First-principles data

r2SCAN meta-GGA gives Cu₂La₂SrO₇ (space group I4mm, tetragonal) a formation energy per atom of -2.40 eV per atom. r2SCAN meta-GGA predicts that Y₂SiO₄Te (space group Pbcm, orthorhombic) has a cell volume per atom of 14.8 Å3/atom. r2SCAN meta-GGA predicts that Ni₃Ge₂ (space group P6₃/m, hexagonal) has a density of 8.49 g cm⁻³, an energy above the convex hull of competing phases of 29 meV atom⁻¹, an atomisation energy per atom of 4.58 eV per atom and an electronic density of states at the Fermi level N(EF) of 0.61 per eV per atom. r2SCAN meta-GGA predicts that the (01-18) surface of CaZr3C2N2 (space group R-3m) has a surface formation energy of 1.36 J m-2. HSE06 hybrid DFT gives Al₂Mg₃BaGe₂O₁₀Cl₂ (space group C2, monoclinic) (carriers: electrons) a smallest HSE06 direct gap between the first and second conduction bands near the band edge (up to 5 eV) of 1.45 eV. r2SCAN meta-GGA gives a (101̄1) slab of Bi₂AuPd₃Sb₆ (space group R3̄, rhombohedral) (alternative termination) a surface formation energy of 0.60 J m-2. r2SCAN meta-GGA gives Ti₄ZrN₅ (space group R3̄m, rhombohedral) a density of 5.86 g cm⁻³, an atomisation energy per atom of 6.74 eV per atom and an electronic density of states at the Fermi level N(EF) of 0.412 per eV per atom. r²SCAN+rVV10 predicts that ZnRhLiGe (space group F4̄3m, cubic) has a G of 36 GPa and a modulus of elasticity in tension of 99 GPa. r2SCAN meta-GGA gives Mg₂Cu₁₀K₅Sb₄Se₂F₇ (space group I4/mmm, tetragonal) a cell volume per atom of 16.4 Å3/atom. r2SCAN meta-GGA predicts that CoMn₃Ti₂ (space group P6₃/mmc, hexagonal) has a total magnetic moment per atom of 1.26 μ_B/atom. GGA-PBEsol predicts that Ga₃Cd₃SbSi₂O₁₄ (space group P321, trigonal) has a cell volume per atom of 12.0 Å3/atom. r2SCAN meta-GGA gives beryllium aluminum oxide (BeAl₂O₄) (space group Pmma, orthorhombic) a total magnetic moment per atom of 0.00 μ_B/atom. derived from HSE06, and from the study of doping limits (r²SCAN+rVV10, against HSE06's band edges) predicts that Tl2Sr3O4 (space group P-3m1) has a separation of the n-type and p-type Fermi-level pinning energies of 1.85 eV. r²SCAN+U+rVV10 predicts that copper metavanadate (CuV₂O₆) (space group Pbcn, orthorhombic) has a density of 4.88 g cm⁻³ and an energy above the convex hull of competing phases of 11 meV atom⁻¹. r2SCAN meta-GGA predicts that Hf₂InS₄ (space group Cmcm, orthorhombic) has a G of 35 GPa and a modulus of elasticity in tension of 89 GPa. r2SCAN meta-GGA predicts that Hf₃NaN₄ (space group P6₃/mmc, hexagonal) has a density of 10.29 g cm⁻³, an energy above the convex hull of competing phases of 64 meV atom⁻¹, an atomisation energy per atom of 6.58 eV per atom and an electronic density of states at the Fermi level N(EF) of 0.13 per eV per atom. r2SCAN meta-GGA gives Th₃Ba₂Na₃F₁₈ (space group Cm, monoclinic) a r2SCAN electronic dielectric constant of 2.79. r²SCAN+rVV10 gives Mg2SnP2Te (space group I-4m2) a cell volume per atom of 27.2 Å3/atom. r²SCAN+rVV10 gives Tl(OH)F2·H2O (space group Cm) a total magnetic moment per atom of 0.00 μ_B/atom. r2SCAN meta-GGA predicts that Pt8AlSnGe6 (space group Pm) has a total magnetic moment per atom of 0.00 μ_B/atom. r²SCAN+rVV10 predicts that scandium(III) telluride (Sc₂Te₃) (space group C2/m, monoclinic) has a bulk modulus B of 35 GPa. RPBE gives the (111) surface of La2GaAl3 (space group Fmmm) (remark: on (111), next to Al and La) a ΔE‡(N₂* dissociation, RPBE) of 0.39 eV. derived from HSE06, and from the study of doping limits (r²SCAN, against HSE06's band edges) predicts that chalcopyrite ZGP has a separation of the n-type and p-type Fermi-level pinning energies of 1.85 eV. r²SCAN+D4 predicts that Bi4O7 (space group P-1) has a formation energy per atom of -1.25 eV per atom.